Computed values

Task: estimate the r2SCAN result for TiMoGe4 (P6222).
Answer: magnetization M 0.00 μB per atom

Q: What does r2SCAN+rVV10 give for Ba3GeO (Imma, orthorhombic)?
A: The magnetization M is 0.00 μB per atom.

Q: What does r2SCAN+rVV10 give for defect chalcopyrite manganese gallium selenide?
A: The magnetization M is 0.00 μB per atom.

Q: What does r2SCAN give for the (130) face of thorium hafnium zirconium nitride (ThHfZrN4) (Cmc2_1, orthorhombic)?
A: The specific surface energy is 1.31 J/m².

Task: estimate the r2SCAN result for the (111) surface of LaBiO4 (P2/c).
Answer: specific surface energy 0.78 J/m²

Q: What does PBEsol give for intermetallic CaYNi2Ga2 (P4mm, tetragonal)?
A: The magnetization M is 0.00 μB per atom.

Task: estimate the r2SCAN result for strontium gallium nitride (Sr3GaN3) (P6_3/m, hexagonal).
Answer: calculated density 4.63 g cm⁻³, E_hull (compound itself excluded from the hull) -30 meV per atom and cohesive energy 4.02 eV/atom
When Sr3GaN3 (P63/m) is measured, the density is 4.616 g/cm³ (hexagonal, 235 K, calculated from X-ray cell).

Task: estimate the RPBE result for the (11-21) face of hafnium cobalt boride (HfCo3B2) (P6/mmm, hexagonal) (remark: on (11−21), next to B, Co and Hf).
Answer: dissociation barrier of adsorbed N2 (RPBE) 0.20 eV and E_ads(dissociated N2, adjacent fragments, RPBE) -1.63 eV